{"compound": "cubic silicon", "space_group": "No. 227", "system": "interstitial Cl at the Frank partial of vacancy type, Burgers vector 1/3⟨111⟩, line along ⟨110⟩, fault plane (111), core structure: 5/7 ring, with every atom fourfold, one defect per 15.4 Å of line", "method": "r²SCAN", "distance between chlorine and its closest atom in the bulk, charge +1 [Å]": 2.14, "Löwdin charge of Cl in the bulk, charge state +1 [e]": 0.00}